According to DFT (r2SCAN), a neutral Pd vacancy (site 2 of 2) in MnPd2 [Pnma] (24-atom cell) has an average nearest-neighbor outward relaxation at the defect site of -0.031 Å and a largest displacement magnitude among host-lattice atoms of 0.082 Å.

At the DFT (PBEsol) level, a v_O^{0} center in siderite (iron carbonate) [R-3c, No. 167] (30-atom cell) shows an average nearest-neighbor outward relaxation at the defect site of -0.236 Å and a largest displacement magnitude among host-lattice atoms of 0.777 Å.

At the DFT (PBE) level, a v_Hf^{0} center (site 1 of 2) in hafnium carbide [P6_3mc, No. 186] (32-atom cell) shows an average nearest-neighbor outward relaxation at the defect site of 0.149 Å and a largest displacement magnitude among host-lattice atoms of 0.226 Å.

According to DFT (PBEsol), an Ir_Ti^{0} center in IrTiO4 [Cmmm, No. 65] (24-atom cell) has an average nearest-neighbor outward relaxation at the defect site of 0.028 Å and a largest displacement magnitude among host-lattice atoms of 0.047 Å.

According to DFT (PBE), a neutral O vacancy (2-fold site) in AsFe2SbO6 [R3m] (30-atom cell) has an average nearest-neighbor outward relaxation at the defect site of 0.498 Å and a largest displacement magnitude among host-lattice atoms of 0.801 Å.

At the DFT (PBE) level, a P_As^{0} center (next to 1 Al and 3 In) in Ga2AlIn3P3As3 [P31m, No. 157] (36-atom cell) shows an average nearest-neighbor outward relaxation at the defect site of -0.064 Å and a largest displacement magnitude among host-lattice atoms of 0.078 Å.

According to DFT-LDA, a neutral N vacancy (site 8 of 8) in HfSi2N4 [Pm] (28-atom cell) has an average nearest-neighbor outward relaxation at the defect site of -0.033 Å and a largest displacement magnitude among host-lattice atoms of 0.141 Å.

According to DFT (r2SCAN), an In_P^{0} center in CuPt-ordered InP0.5As0.5 [R3m, No. 160] (28-atom cell) has an average nearest-neighbor outward relaxation at the defect site of 0.170 Å and a largest displacement magnitude among host-lattice atoms of 0.212 Å.

According to DFT (PBEsol), a v_Ba^{0} center in ordered Ba0.5Sr0.5PtAs [P-3m1, No. 164] (24-atom cell) has an average nearest-neighbor outward relaxation at the defect site of 0.019 Å and a largest displacement magnitude among host-lattice atoms of 0.067 Å.

At the r2SCAN+D3(BJ) level, a v_Se^{0} center (site 1 of 4) in ordered W0.5Mo0.5SSe [P3m1, No. 156] (36-atom cell) shows an average nearest-neighbor outward relaxation at the defect site of -0.028 Å and a largest displacement magnitude among host-lattice atoms of 0.050 Å.

According to DFT (PBEsol), a v_Ga^{0} center (next to 4 P) in ordered Al0.25In0.25Ga0.5P0.75As0.25 [Pm, No. 6] (32-atom cell) has an average nearest-neighbor outward relaxation at the defect site of -0.162 Å and a largest displacement magnitude among host-lattice atoms of 0.428 Å.

At the DFT (PBEsol) level, a Li_Zn^{0} center in ordered LiZnAs0.75P0.25 [P-43m, No. 215] (24-atom cell) shows an average nearest-neighbor outward relaxation at the defect site of 0.017 Å and a largest displacement magnitude among host-lattice atoms of 0.048 Å.

At the DFT (PBE) level, a neutral Ni vacancy in NiS [P-3m1] (36-atom cell) shows an average nearest-neighbor outward relaxation at the defect site of -0.046 Å and a largest displacement magnitude among host-lattice atoms of 0.195 Å.

According to DFT (PBE), a Lu_Cu^{0} center in Al8Cu4Lu [Immm, No. 71] (26-atom cell) has an average nearest-neighbor outward relaxation at the defect site of 0.119 Å and a largest displacement magnitude among host-lattice atoms of 0.172 Å.

According to DFT (PBEsol), a v_Si^{0} center (site 1 of 2) in Si2GeN4 [P2_1/m, No. 11] (28-atom cell) has an average nearest-neighbor outward relaxation at the defect site of 0.091 Å and a largest displacement magnitude among host-lattice atoms of 0.179 Å.

According to DFT (PBE), a Se_Ru^{0} center in RuSeTe [Pmn2_1, No. 31] (24-atom cell) has an average nearest-neighbor outward relaxation at the defect site of 0.135 Å and a largest displacement magnitude among host-lattice atoms of 0.356 Å.